{"formula": "N-on-Si substitutional center near the interface of SiO2 with the polar basal planes of 4H-SiC", "case": "site bound to 4 C in 4H-SiC, 0.6 Å from interface 2, where its (000-1) carbon face meets SiO2", "xc": "hybrid DFT (HSE06)", "remark": "one site in one model; its depth differs with its charge", "net spin moment (charge state +2) [μB]": 1, "length of the N atom's shortest bond, to C (charge state +2) [Å]": 1.317, "intrinsic atomic orbital (IAO) charge of the N atom (charge state +2) [e]": -0.24, "largest Hirshfeld spin of one atom, on N (charge state +2) [μB]": 0.49}
{"formula": "Ga-site W near the a-Al2O3/a-InGaZnO4 interface", "case": "at a depth of 0.6 Å in amorphous InGaZnO4 from interface 2, 5-fold coordinated by O", "xc": "hybrid DFT (HSE06)", "remark": "one site in one model", "net spin moment (charge state +1) [μB]": 0.00, "length of the W atom's shortest bond, to O (charge state +1) [Å]": 1.774, "intrinsic atomic orbital (IAO) charge of the W atom (charge state +1) [e]": 1.69}
{"formula": "one P atom on free-standing monolayer h-BN with a six-atom hole (one ring)", "case": "where it lands", "xc": "r2SCAN+rVV10", "net spin moment [μB]": 1}
{"formula": "near-interface V_O–H complex for a-Al2O3 on ZnO(11-20)", "case": "0.5 Å from interface 1 on the ZnO side", "xc": "hybrid DFT (HSE06)", "remark": "one site in one model; the passivant doesn't stay bonded at the defect; its depth differs with its charge", "net spin moment (charge state +3) [μB]": 0.00, "length of the H atom's shortest bond, to O (charge state +3) [Å]": 1.003, "intrinsic atomic orbital (IAO) charge of the H atom (charge state +3) [e]": 0.38}
{"formula": "SH-containing Si_3≡Si dangling-bond site near the HfO2/Si(001) interface", "case": "in the silicon layer, 0.7 Å away from interface 2 with HfO2, bottom (001) face", "xc": "hybrid DFT (HSE06)", "remark": "one site in one model; the passivant also bonds to other atoms; its depth differs with its charge", "net spin moment (charge state 0) [μB]": 0.00}
{"formula": "near-interface V_O, SiO2 on the polar faces of Al0.25Ga0.75N", "case": "1.4 Å inside a-SiO2, from interface 1, the metal face (0001) of Al0.25Ga0.75N against SiO2, site with 1 Ga + 2 Si neighbours", "xc": "hybrid DFT (HSE06)", "remark": "one site in one model", "net spin moment (charge state -1) [μB]": 1, "shortest distance across the vacancy, Si-Ga (charge state -1) [Å]": 3.70, "largest Hirshfeld spin of one atom, on Ga (charge state -1) [μB]": 0.54}
{"formula": "interstitial O near the interface of SiO2 on the polar faces of GaN", "case": "5.1 Å into the GaN from interface 2, the N face, (000-1), of GaN against SiO2, bonded to 4 Ga at charge +2, bonded to 3 Ga at charge -2", "xc": "hybrid DFT (HSE06)", "remark": "one site in one model; the defect moves or rebonds away from this site", "net spin moment (charge state +1) [μB]": 1, "length of the O atom's shortest bond, to Ga (charge state +1) [Å]": 1.991, "intrinsic atomic orbital (IAO) charge of the O atom (charge state +1) [e]": -0.70, "largest Hirshfeld spin of one atom, on N (charge state +1) [μB]": 0.38}
{"formula": "an O vacancy with added H near the interface of amorphous La2O3 on amorphous SiO2", "case": "2.4 Å into the amorphous La2O3 from interface 1", "xc": "hybrid DFT (HSE06)", "remark": "one site in one model; the passivant doesn't stay bonded at the defect; its depth differs with its charge", "net spin moment (charge state +3) [μB]": 0.00, "length of the H atom's shortest bond, to O (charge state +3) [Å]": 0.971, "intrinsic atomic orbital (IAO) charge of the H atom (charge state +3) [e]": 0.35}
{"formula": "oxygen vacancy (V_O) close to the interface of gallium-terminated GaAs(001) with Al2O3", "case": "0.1 Å into the amorphous Al2O3 from interface 2, the lower cation-terminated (001) face of GaAs against Al2O3, at a site bonded to 1 Al + 2 Ga", "xc": "hybrid DFT (HSE06)", "remark": "one site in one model", "net spin moment (charge state +1) [μB]": 1, "shortest distance across the vacancy, Al-Ga (charge state +1) [Å]": 3.17, "largest Hirshfeld spin of one atom, on Ga (charge state +1) [μB]": 0.27}
{"formula": "•C(C)_3 defect near the interface of SiO2 on diamond(111)", "case": "0.9 Å into the diamond from interface 1", "xc": "hybrid DFT (HSE06)", "remark": "one site in one model", "net spin moment (charge state 0) [μB]": 1, "length of the C atom's shortest bond, to C (charge state 0) [Å]": 1.494, "intrinsic atomic orbital (IAO) charge of the C atom (charge state 0) [e]": 0.00, "largest Hirshfeld spin of one atom, on C (charge state 0) [μB]": 0.62}
{"formula": "O vacancy with added H near the interface of Hf0.5Zr0.5O2/SiO2 on Si(001)", "case": "0.1 Å into the amorphous SiO2 from interface 2, the first interface of SiO2 with Hf0.5Zr0.5O2", "xc": "hybrid DFT (HSE06)", "remark": "one site in one model; the passivant doesn't stay bonded at the defect; its depth differs with its charge", "net spin moment (charge state +2) [μB]": 1, "length of the H atom's shortest bond, to O (charge state +2) [Å]": 0.981, "intrinsic atomic orbital (IAO) charge of the H atom (charge state +2) [e]": 0.39, "largest Hirshfeld spin of one atom, on Zr (charge state +2) [μB]": 0.48}
{"formula": "Zn on Si's site near the interface of amorphous SiO2 on amorphous InGaZnO4 (model 2)", "case": "at a depth of 1.9 Å in amorphous SiO2 from interface 2, 4-fold coordinated by O", "xc": "hybrid DFT (HSE06)", "remark": "one site in one model", "net spin moment (charge state -1) [μB]": 1, "length of the Zn atom's shortest bond, to O (charge state -1) [Å]": 1.887, "intrinsic atomic orbital (IAO) charge of the Zn atom (charge state -1) [e]": 1.54, "largest Hirshfeld spin of one atom, on O (charge state -1) [μB]": 0.56}
{"formula": "V_Se–C_Se vacancy–substitution complex, coplanar, in isolated monolayer 2H-MoSe2", "xc": "hybrid DFT (HSE06)", "remark": "such sites, shapes and spins missed their lab check", "net spin moment (charge +1) [μB]": 1, "distance from the C atom to its nearest neighbour, Mo (charge +1) [Å]": 1.97, "Bader charge of the C atom (charge +1) [e]": -0.94, "net spin moment (charge 0) [μB]": 0.0, "distance from the C atom to its nearest neighbour, Mo (charge 0) [Å]": 2.00, "Bader charge of the C atom (charge 0) [e]": -0.93}
{"formula": "Hf-site Ga near the a-HfO2/a-InGa3Zn2O8 interface", "case": "at a depth of 6.1 Å in amorphous HfO2 from interface 1, 7-fold coordinated by O", "xc": "hybrid DFT (HSE06)", "remark": "one site in one model", "net spin moment (charge state +1) [μB]": 0.00, "length of the Ga atom's shortest bond, to O (charge state +1) [Å]": 1.884, "intrinsic atomic orbital (IAO) charge of the Ga atom (charge state +1) [e]": 1.08}
{"formula": "near-interfacial V_O in an amorphous Y2O3/SiO2 bilayer, both layers amorphous", "case": "at a depth of 2.7 Å in amorphous Y2O3 from interface 1, 4-fold coordinated by Y", "xc": "hybrid DFT (HSE06)", "remark": "one site in one model", "net spin moment (charge state -2) [μB]": 0.00, "shortest distance across the vacancy, Y-Y (charge state -2) [Å]": 3.62}
{"formula": "Si vacancy near the Si3N4/Si(001) interface", "case": "depth 3.8 Å in Si (interface 1), site coordinated by 4 Si", "xc": "hybrid DFT (HSE06)", "remark": "one site in one model", "net spin moment (charge state +2) [μB]": 0.00, "shortest distance across the vacancy, Si-Si (charge state +2) [Å]": 2.45}